First-principles data

## Mo (space group Im-3m, no. 229), Re on Mo's site at the top of the slip by 1/2[1-11] on (110)
DFT-r2SCAN results
net atomic charge of Re from Bader analysis, site nearest the fault plane: -0.78 e
d_NN(Re), site closest to fault plane: 2.675 Å
Bader charge on Re in the bulk-like region far from the fault: -0.83 e
shortest interatomic distance to Re at a site far from the fault: 2.725 Å
relaxation volume Ω_rel in the bulk-like region distant from the fault: -0.9 Å³

## Re single atom on freestanding 1H-MoS2 (monolayer) with a 21.8° tilt grain boundary of 5-7 dislocation cores and S-S bonds, at the site where it adsorbs
r²SCAN+rVV10 results
Bader charge of Re: 0.89 e
m_Hirshfeld(Re): 0.00 Bohr magnetons
spin moment of the whole cell (N↑ − N↓): 1 Bohr magnetons
nearest-neighbour Re–S distance: 2.33 Å
nearest-neighbour Re–Mo distance: 2.54 Å

## Cu (space group Fm-3m, no. 225), Re on Cu's site at the top of the slip by 1/6[11-2] on (111)
DFT-r2SCAN results
net atomic charge of Re from Bader analysis, site nearest the fault plane: 0.02 e
d_NN(Re), site closest to fault plane: 2.508 Å
Bader charge on Re in the bulk-like region far from the fault: 0.01 e
shortest interatomic distance to Re at a site far from the fault: 2.558 Å
relaxation volume Ω_rel in the bulk-like region distant from the fault: 4.3 Å³

## Re adatom on a free-standing 1H-WS2 monolayer with a V_S2 column vacancy (top and bottom S of the same column missing), at the site where it adsorbs
r²SCAN+rVV10 results
Bader charge of Re: 0.13 e
m_Hirshfeld(Re): 2.54 Bohr magnetons
spin moment of the whole cell (N↑ − N↓): 3 Bohr magnetons
nearest-neighbour Re–W distance: 2.60 Å